[PBEsol+D3(BJ)] KP in #19, (100) slab, t_film = 12.0 Å (remark: doubtful: it includes the strain energy of another functional's geometry): surface energy = 0.7 J/m2
[PBEsol] ScZrRuIr in #216, (110) slab, t_film = 6.8 Å: surface energy = 2.3 J/m2
[r2SCAN] WCr in #221, (110) slab, t_film = 8.5 Å: surface energy = 3.6 J/m2
[r2SCAN] Nb₂RuSi₂ in #127, (100) slab, t_film = 9.1 Å: surface energy = 2.7 J/m2
[PBEsol] Ta₂Ti₃C₅ in #71, (010) slab, t_film = 6.5 Å: surface energy = 1.8 J/m2
[r2SCAN] La₃In₂Ga in #164, (10-10) slab, t_film = 14.1 Å: surface energy = 0.9 J/m2
[HISS] La₃InGe in #69, (110) slab, t_film = 8.7 Å (remark: doubtful: it includes the strain energy of another functional's geometry): surface energy = 1.1 J/m2
[BEEF-vdW] Y₃Ru₂Zn in #123, (110) slab, t_film = 9.6 Å (remark: doubtful: it includes the strain energy of another functional's geometry): surface energy = 1.4 J/m2